DFT results

Formula, Space group, Case, lab value, Method, Remark, Result
(0 0 1)-oriented monoclinic InGaO3 surface, "C2/m, #12", 17.7 Å film, "bulk InGaO3 (β-Ga2O3 type, C2/m): band gap 3.3 eV (approximate)", GGA-PBEsol, -, computed minimum vertical band gap 0.634 eV
Zr2As3Se, "P4mm, #99", "neutral As vacancy (VAs) (8-fold site), 24-atom cell", -, GGA-PBE, -, average outward relaxation of the first-neighbor shell around the defect -0.049 Å; maximum atomic displacement in the host lattice 0.124 Å
ordered In0.25Ga0.25Al0.5N, "Cm, #8", "neutral Al vacancy (VAl) (site 4 of 4), 32-atom cell, from the pure elements", -, r²SCAN, doubtful: it includes the strain energy of another functional's geometry, formation enthalpy 9.16 eV
ThRhAl, "P-62m, #189", -, -, r²SCAN+SOC, doubtful: it includes the strain energy of another functional's geometry, formation energy per atom -0.97 eV per atom
Pt3TeSe5, "P3m1, #156", "substitutional Al on the Pt site (AlPt) (site 2 of 3), 1 in 12", -, rev-vdW-DF2, -, DOS near EF (about ±0.4 eV) 0.263 states/eV per atom
LiC6, P6/mmm, "(10-10) surface, 7.5 Å film", -, GGA-PBE, -, DOS near EF (about ±0.2 eV) 0.302 states/eV per atom
YScTa2O8, P2, "neutral O interstitial, 24-atom cell, from the pure elements", -, GGA-PBE, -, formation enthalpy 1.37 eV
(11-20)-oriented ordered Ta0.5Nb0.5N surface, "P-6m2, #187", 8.9 Å film, -, r²SCAN+SOC, -, WF 4.00 eV
(0 0 1)-oriented PtNi3 surface, "C2/c, #15", 5.5 Å film, -, LDA, -, DOS near EF (about ±0.2 eV) 1.742 states/eV per atom; electron spin polarization in an energy window around EF -71.58 %; maximum atom-resolved spin moment 0.779 μB
(0 0 1)-oriented BaAg2SnSe4 surface, "I222, #23", 4.3 Å film, -, GGA-PBE, -, average nearest-neighbor distance 2.648 Å; extent of the slab's atomic coordinates along the surface normal 2.902 Å; minimum interatomic distance 2.528 Å
(0 0 1)-oriented Al4SiO8 surface, "C2/m, #12", 14.8 Å film, -, GGA-PBEsol, -, conduction band minimum below the vacuum level 4.02 eV
(10-10)-oriented wurtzite InN surface, "P6_3mc, #186", 6.1 Å film, "bulk InN (P63mc): band gap 0.7 eV (300 K, direct)", r²SCAN+D3(BJ)-ATM, -, computed band gap 0.76 eV